| Crystal | Case | Functional | Remark | E_rel at s = 0.21 Å (reference: s = 0) [meV per 4-atom cell] | E_rel at s = 0.44 Å (reference: s = 0) [meV per 4-atom cell] | E_rel at s = 0.72 Å (reference: s = 0) [meV per 4-atom cell] | E_rel at s = 1.21 Å (reference: s = 0) [meV per 4-atom cell] | E_rel at s = 1.51 Å (reference: s = 0) [meV per 4-atom cell] |
|---|---|---|---|---|---|---|---|---|
| single-layer GeS with the SnS-type structure | at +4% strain along the zigzag axis with the other axis held, uniform polarization reversal at fixed lattice, s is the path length over all atoms | r²SCAN+rVV10 | not checked against measurements | 89.1 | 343.8 | 537.9 | 253.9 | 226.8 |